compound & system & functional & remark & quadrupole coupling C_Q of ¹⁷O [MHz] \\
\hline
amorphous InGaZnO$_{4}$ generated with a cooling rate of 270 K/ps & O atom (bonded to 2 In and 1 Ga; 3.30 Å from the defect) at an O vacancy (charge 0; the missing O was bonded to 1 In, 2 Ga and 1 Zn; nearest metals Ga at 1.5 Å, Zn at 1.7 Å, Ga at 2.4 Å, In at 2.5 Å and In at 3.5 Å) & LAK on r2SCAN geometries & such values missed their lab check; a learned potential made the glass & 4.84 \\